DFT results

r²SCAN gives an O atom (bonded to 2 In, 1 Ga and 1 Zn; 2.61 Å from the defect) at an O vacancy holding one H (charge +1; as H on metal; the missing O was bonded to 1 In, 2 Ga and 1 Zn; nearest metals Ga at 1.9 Å, Zn at 2.1 Å, In at 2.3 Å, Ga at 2.5 Å and Ga at 2.9 Å) in a-InGaZnO4 (remark: not checked against measurements; a learned potential made the glass; without the cell's charged background, about 0.2 eV higher per unit of positive charge; with the core hole its sign may differ) an O 1s binding energy shift without final-state effects, relative to the O average in the defect-free film of 0.20 eV and an initial-state ΔBE(O 1s) vs. the same atom without the defect of 0.39 eV.